{"formula": "Zr3Ni4Bi2Sb2", "sg": "#121", "xc": "HSE", "a-axis lattice constant [Å]": 6.092, "unit cell dimension c [Å]": 12.16, "density ρ [g cm⁻³]": 8.611, "mean NN distance [Å]": 2.607, "average bond length from Bi to its 8 closest atoms [Å]": 2.868}
{"formula": "Mo2VReTe8", "sg": "#25", "xc": "MS-PBEl", "remark": "doubtful: it includes the strain energy of another functional's geometry", "formation energy [eV atom⁻¹]": -0.17}
{"formula": "Ca2MnPd9", "sg": "#123", "case": "neutral vacancy on the Pd sublattice (site 1 of 4), 24 atoms per supercell, pure elements as reference", "xc": "r²SCAN", "energy of formation [eV]": 1.35}
{"formula": "Ba3Cu4P4", "sg": "#164", "case": "substitutional B impurity at the P site (3-fold site), sublattice concentration 1/12", "xc": "r2SCAN+SOC", "density of states within about 0.4 eV of the Fermi energy [states/eV per atom]": 0.493}
{"formula": "Eu2Ag2PAs", "sg": "#187", "xc": "GGA-PBEsol", "remark": "doubtful: the average over energy may be far from the value at the Fermi level itself, and can even change the other way", "density of states within about 0.4 eV of the Fermi energy [states/eV per atom]": 2.360}
{"formula": "RbCu2I3", "sg": "Pnma", "case": "(100) surface, 13.9 Å film", "xc": "PBEsol+D3(BJ)", "ionization energy [eV]": 4.47}
{"formula": "Ti5Se4", "sg": "I4/m", "case": "P substituting for Se, 1 in 12", "xc": "HSE", "energy of substitution [eV]": 0.27}
{"formula": "Mg6Ir2Rh", "case": "(0001) film, about 8 Å thick (on the ordered crystal's own axes)", "xc": "r²SCAN", "density of states within about 0.2 eV of the Fermi energy [states/eV per atom]": 0.390}
{"formula": "WMo2Se3Te3", "sg": "#8", "xc": "PET-OMat-S+D3(BJ) (machine-learned potential)", "mean atomic volume [Å³/atom]": 22.1}
{"formula": "Au3In3Sn2", "sg": "Pmm2", "case": "(110) surface, 4.8 Å film", "xc": "WC", "density of states within about 0.2 eV of the Fermi energy [states/eV per atom]": 0.433}
{"formula": "Mn2Pd6Sn", "sg": "#2", "case": "substitutional Ti impurity at the Mn site, sublattice concentration 1/8", "xc": "PET-OMat-S (machine-learned potential)", "energy of substitution [eV]": -1.32}
{"formula": "Pb4S3Se", "sg": "#11", "case": "(010) surface plane, 10.5 Å thick film", "xc": "HISS+SOC", "ionization energy [eV]": 5.12}
{"formula": "SrZn2", "sg": "P63/mmc", "xc": "SOGGA", "remark": "doubtful: it includes the strain energy of another functional's geometry", "formation energy [eV atom⁻¹]": -0.15}
{"formula": "PtAu7", "sg": "Fm-3m", "case": "neutral Au vacancy (next to 12 Au), 32-atom cell, Pt-rich", "xc": "PET-OMat-S (machine-learned potential)", "energy of formation [eV]": 0.30}
{"formula": "Al2BAs3", "sg": "Imm2", "case": "(010) surface, 22.8 Å film", "xc": "GGA-PBEsol", "ionization energy [eV]": 4.63}
{"formula": "AsP", "sg": "#11", "case": "substitutional Sb impurity at the As site, sublattice concentration 1/16", "xc": "r2SCAN+D3(BJ)-ATM", "theoretical energy gap between occupied and unoccupied states [eV]": 0.000}